| crystal | space group | functional | remark | E_f [eV atom⁻¹] |
|---|---|---|---|---|
| Nb3Ti4 | R-3m | PET-OMAD-S (machine-learned potential) | doubtful: it relaxed to a cell whose proportions differ from the given one's by over 8% | 0.06 |